DFT results

phonons at Γ and the response to a field (r2SCAN) run on WMoTe₄ (tungsten molybdenum telluride) (Cm), temperature: 600, bands: hse06, carriers: holes, doping: 19 finished: low-frequency dielectric constant used as input to AMSET = 14.6, ħω_po = 29 meV
HSE run on Ni₂O₆SeZn (R3̄), temperature: 300 finished: relative contribution of four-phonon processes to the scattering of heat-carrying modes at 300 K, from the Boltzmann transport equation with HSE06 = 12.3 %, phonon mean-free-path at a normalised accumulated thermal conductivity of 0.5 at 300 K (Peierls–Boltzmann equation, HSE06) = 11.1 nm
r²SCAN run on Zr6Al3BC7 (R3m) finished: modulus of elasticity in shear = 151 GPa, Young's modulus E = 364 GPa
phonons alone in PBEsol, at 300 K run on CsCl-type AlNi finished: 300 K mean free path of conduction electrons = 18.3 nm
r2SCAN+rVV10 run on RbK₂Na₉Bi₄ intermetallic (P4/mmm) finished: heat of formation = -0.52 eV per atom
r2SCAN, harmonic run on B₃CaO₇Sc (P2₁) finished: frequency of the lowest-lying optic mode at the Brillouin-zone centre (r²SCAN, imaginary taken as negative) = 153 cm^-1, highest Γ-point phonon frequency without LO-TO splitting (r2SCAN) = 1164 cm^-1, ω_min at cell-doubling q-points (r2SCAN, negative if imaginary) = 115 cm^-1, r2SCAN most negative phonon frequency (0 if no imaginary modes) = 0 cm^-1, highest phonon frequency calculated with r2SCAN = 1334 cm^-1, centre of gravity of the r²SCAN vibrational density of states = 574 cm^-1
r2SCAN+rVV10 run on AsGaGe₂ (R3m) finished: heat of formation = -0.20 eV per atom
r²SCAN run on SrW₄C₄ (strontium tungsten carbide) (I4/m) finished: volumetric mass density = 12.23 g/cm³, energy relative to the most stable decomposition products = 115 meV atom⁻¹, cohesive energy (E_coh) = 7.17 eV per atom, density of states at the Fermi level = 0.39 per eV per atom
r2SCAN+rVV10 run on O₇Pr₂Pt₂ pyrochlore finished: heat of formation = -2.13 eV per atom
r2SCAN+rVV10, for the best-conducting or the mean polarisation run on Ba3La2Ge2S4 (R-3m) (remark: above a zero of ε1 at 1.18 eV that is too damped to count) finished: lowest plasmon energy ħω_p (highest-conductivity or averaged polarization) = 11.90 eV
Boltzmann equation in r2SCAN run on Ra2ZrSi2O8 (C2/m) finished: r2SCAN BTE coherent share of κ_lat at 300 K = 8.53 %, highest-to-lowest directional ratio of lattice thermal conductivity κ_l at 300 K obtained by solving the BTE with r2SCAN force constants = 1.92, minimum principal component of κ_ph(300 K) from the BTE at the r²SCAN level = 1.80 W/m-K, r2SCAN Boltzmann-equation mean phonon linewidth relative to frequency at 300 K = 2.96 %, r²SCAN-calculated mean κ_ph at 300 K = 2.5 W/m-K
r²SCAN run on TlBiO2 (I-4) finished: compression modulus = 18 GPa
r2SCAN+U run on Ba3Mo2O8 (C2/c) (remark: the magnetic order is undecided) finished: largest atom-resolved magnetic moment = 0.43 μ_B, volume magnetization μ_0M = 0.11 T, E(lowest non-FM order) − E(FM) = -0.5 meV per magnetic atom
SCAN run on LuIr₃B (lutetium iridium boride) (Pm3̄m) finished: volume per atom = 14.2 Å³/atom
r²SCAN run on Cs2HgGe (Cmcm), (110) surface finished: surface energy σ = 0.23 J/m²
r²SCAN run on K₃Sr₂P (potassium strontium phosphide) (P3̄m1) (remark: the magnetic order is undecided) finished: largest atom-resolved magnetic moment = 0.04 μ_B, volume magnetization μ_0M = 0.02 T, unsigned degree of spin polarisation at E_F = 1 %